r2SCAN run on MgTa2N4 [Cmcm, no. 63] finished: average volume of magnesium atoms by Bader partitioning = 5.1 Å³, average volume of tantalum atoms by Bader partitioning = 9.7 Å³, average volume of nitrogen atoms by Bader partitioning = 13.3 Å³
r2SCAN run on TlAgPdF6 [P42nm] finished: average volume of thallium atoms by Bader partitioning = 27.6 Å³, average volume of silver atoms by Bader partitioning = 20.8 Å³, average volume of palladium atoms by Bader partitioning = 10.9 Å³, average volume of fluorine atoms by Bader partitioning = 15.4 Å³
r2SCAN run on Y2CuZn [P4/mmm, no. 123] finished: average volume of yttrium atoms by Bader partitioning = 17.1 Å³, average volume of copper atoms by Bader partitioning = 25.6 Å³, average volume of zinc atoms by Bader partitioning = 26.9 Å³
r2SCAN run on Ba(IO3)2·H2O [C2/c] finished: average volume of barium atoms by Bader partitioning = 23.6 Å³, average volume of hydrogen atoms by Bader partitioning = 1.8 Å³, average volume of iodine atoms by Bader partitioning = 18.4 Å³, average volume of oxygen atoms by Bader partitioning = 16.4 Å³
r2SCAN run on Sc4GaGeN2 [P-6m2] finished: average volume of scandium atoms by Bader partitioning = 10.4 Å³, average volume of gallium atoms by Bader partitioning = 27.3 Å³, average volume of germanium atoms by Bader partitioning = 26.1 Å³, average volume of nitrogen atoms by Bader partitioning = 14.6 Å³
r²SCAN+rVV10 run on Cs2Pb2USe6 [C2/m] finished: average volume of cesium atoms by Bader partitioning = 39.0 Å³, average volume of lead atoms by Bader partitioning = 26.2 Å³, average volume of uranium atoms by Bader partitioning = 18.9 Å³, average volume of selenium atoms by Bader partitioning = 37.4 Å³
r2SCAN run on Zr5Ge4 [P6_3/mcm, no. 193] finished: average volume of zirconium atoms by Bader partitioning = 15.6 Å³, average volume of germanium atoms by Bader partitioning = 23.4 Å³
r2SCAN run on Y3Au [Pnma] finished: average volume of yttrium atoms by Bader partitioning = 24.6 Å³, average volume of gold atoms by Bader partitioning = 42.5 Å³